First-principles data

hexagonal YGe$_2$ (P6/mmm); hybrid DFT (HSE06); atomic volume: 21.5 Å^3/atom